Simulation summary

r²SCAN gives an O atom (bonded to 2 In and 2 Zn; 2.87 Å from the defect) at an O vacancy (charge +2; the missing O was bonded to 2 In, 1 Ga and 1 Zn; nearest metals Ga at 2.0 Å, In at 2.1 Å, In at 2.5 Å, Zn at 2.6 Å and Zn at 3.2 Å) in amorphous oxide with a metal composition of In:Ga:Zn = 4:2:3 (remark: such values missed their lab check; a learned potential made the glass) a C_Q(¹⁷O) of -2.21 MHz and a ηQ of 0.63.